Calculated properties

PET-MAD-S 1.6 (machine-learned potential) gives TaNbP2 in Imm2 a lowest optical phonon at the zone centre (negative if imaginary) of 147.4 cm⁻¹.